Task: estimate the rev-vdW-DF2 result for the loss of the CH3C(CH3)O ligand from Ti(CH3C(CH3)O)* to give Ti* + CH3C(CH3)O* on the Al termination of Al3Ti(110).
Answer: dTS(Ti-O), breaking bond 3.40 Å, magnitude of the TS imaginary frequency with the slab atoms held fixed 32 cm^-1 and ZPE correction to the forward barrier -0.01 eV

Task: estimate the rev-vdW-DF2 result for the reaction Ti(CH3CH(CH3)O)3N* + H* → Ti(CH3CH(CH3)O)2N* + CH3CH(CH3)OH* on N/Ti-terminated TiN(100) (remark: the saddle is only one stage's, and another may be higher; DFT didn't follow the whole path).
Answer: dTS(Ti-O), breaking bond 3.88 Å, d(O–H) at the transition state for the incipient bond 0.99 Å, magnitude of the TS imaginary frequency with the slab atoms held fixed 59 cm^-1, net QTAIM charge on the adsorbate in the transition state -0.90 e and ZPE correction to the forward barrier 0.16 eV

Q: What does rev-vdW-DF2 give for the reaction Ti(CH3CH(CH3)O)2* → Ti(CH3CH(CH3)O)* + CH3CH(CH3)O* on Si-terminated C49-TiSi2(021) (axes a < c < b)?
A: The dTS(Ti-O), breaking bond is 2.75 Å, the magnitude of the TS imaginary frequency with the slab atoms held fixed is 42 cm^-1, the net QTAIM charge on the adsorbate in the transition state is 0.10 e and the ZPE correction to the forward barrier is -0.02 eV.